Calculations on a surface Mo atom (bonded to 10 Mo, and to 2 C of the adsorbate; 0.2 Å above the adsorbate-free surface's top heavy atom) beside intact adsorbed benzotriazole on pristine Mo(110) (coverage 0.89 × 10¹⁴ cm⁻²) with r²SCAN ΔSCF on r²SCAN+rVV10 geometries (remark: its lab check passed, but had no case like this) yield a Mo 3d5/2 binding energy (referenced to the Fermi level, calibrated to one measured line) of 227.84 eV, a XPS chemical shift of Mo 3d5/2 from the substrate component of -0.06 eV, an initial-state component of the Mo 3d5/2 binding energy shift with respect to the substrate line of 0.05 eV and a final-state relaxation term in BE(Mo 3d5/2) − BE(substrate Mo 3d5/2) of -0.11 eV.